crystal; space group; system; theory; result
NiPd5; P4/mmm, #123; -; r²SCAN; atomic volume 14.3 A^3/atom
AcP; P63/mmc, #194; -; r²SCAN; "crystallographic density Dx 6.72 g cm⁻³; atomisation energy per atom 5.01 eV/atom"
Sr9Sb2Te6; P-4m2, #115; -; r2SCAN+rVV10; "shear modulus μ 22 GPa; E 54 GPa"
NiAg4Au11; I4/mmm; (111) surface, slab: large; the study of adsorption in BEEF-vdW (on RPBE's structures); σ(E_ads) of COOH from the BEEF-vdW ensemble 0.20 eV
Bi2MnO4; P42/mbc; -; r2SCANh; formation enthalpy -1.46 eV/atom
Hg2Zn2Se3S; Pc; -; r²SCAN; electronic part of the relative permittivity at the r²SCAN level 8.02
KSr2YPtZn3; P-6m2; -; r2SCAN+rVV10; "shear modulus μ 8 GPa; E 21 GPa"
K3WAsSe3 (001) surface; Pnma, #62; -; r²SCAN; surface energy per unit area 0.22 J/m²
Mn3Si2O(PO4)6; R-3, #148; -; r2SCAN+U; "crystallographic density Dx 2.90 g cm⁻³; energy relative to competing phases -2 meV atom⁻¹"
Ni5Si; Cmmm; (151) surface; r²SCAN; surface energy per unit area 2.30 J/m²
Na3Lu4YAg2O10; P-3m1; -; r²SCAN; net magnetic moment μ 0.00 μ_B/atom
Mg2ZnS3; Cc, #9; -; r2SCAN+rVV10; atomic volume 21.4 A^3/atom
Na2MgSiSe4; C2, #5; -; r²SCAN; "m*_DOS,e 0.27 m_e; hole density-of-states effective mass 4.28 m_e; smallest splitting between the lowest and next conduction bands near the conduction band minimum 0.99 eV; electron effective mass in the lightest direction 0.24 m_e; m*e along the heaviest axis 0.31 m_e; absolute CBM offset between spin channels 0.00 eV"
CsNaMoO4; F-43m, #216; -; DD-r2SCANH with spin-orbit coupling; theoretical VBM–CBM gap 8.45 eV
Zn2Al2Se5; P21, #4; -; r²SCAN; "crystallographic density Dx 4.44 g cm⁻³; energy relative to competing phases 27 meV atom⁻¹; atomisation energy per atom 3.46 eV/atom"
Tl2TeO3; P21/c; -; r²SCAN; "crystallographic density Dx 7.82 g cm⁻³; atomisation energy per atom 3.46 eV/atom"